Calculated properties

- Ge2BiInS5 (P3m1): rev-vdW-DF2 E_form -0.46 eV/atom
- PbCdCs2Br6 (P4/mmm), ε_biax = +3% in the (100) plane, all other strains zero: LDA elastic strain energy 13.93 meV atom⁻¹, average of the two in-plane principal stresses (tension taken as positive) 1.920 GPa
- ZrNbMn (Imma): SevenNet-0 (machine-learned potential) (remark: doubtful: it relaxed to a cell whose proportions differ from the given one's by over 8%) bulk modulus 164 GPa
- BiLi2SbO6 (P4/m), under 9 GPa pressure: PBE ΔV/V0 -6.379 %
- ordered Mo0.75W0.25S2 (Pmm2), ε_biax = -0.8% in the (010) plane: PBE+D3(BJ) lattice parameter a 3.125 Å, unit cell dimension b 12.12 Å, lattice constant c 5.412 Å, crystallographic density Dx 5.900 g/cc, mean distance to the closest neighbouring atom 2.395 Å, shortest Mo–neighbor distance in the first coordination shell 2.394 Å
- RhCd2 (P4/mmm), -0.8% biaxial strain in the (001) plane: WC DOS near EF (about ±0.2 eV) 0.338 states/eV per atom, mean Fermi speed 7.776 10⁵ m/s, elastic strain energy 1.133 meV atom⁻¹, average of the two in-plane principal stresses (tension taken as positive) -1.123 GPa
- HfRuSe4 (P4/mmm): HSEsol computed band gap Eg 0.00 eV
- ordered Ge0.5Sn0.5O2 (P-4m2), same cell size and shape as HfSnO4: PBE mean distance to the closest neighbouring atom 2.005 Å, avg. NN distance at the Ge site (4 neighbors) 1.980 Å
- Sn2Au3Pd3 (Pmm2), ε_biax = -1.6% in the (001) plane: LDA DOS near EF (about ±0.2 eV) 0.418 states/eV per atom
- L12 Au3Pd (Pm-3m), uniaxial strain ∥ [001]: +3%: EAM (force field) lowest optical-branch frequency at the BZ center (negative for an imaginary mode) 77.73 cm-1
- SrAl2TiO6 (I-42m): PBEsol average volume per atom 9.9 Å³ per atom
- Pd2ThGe2 (I4/mmm): r2SCAN elastic stiffness c33 200.3 GPa, elastic stiffness c44 60.67 GPa, Poisson's ratio (Hill) 0.343, longitudinal sound speed in the polycrystalline material 4.443 km/s, shear sound speed (polycrystalline) 2.173 km/s, θD from elastic constants 272.7 K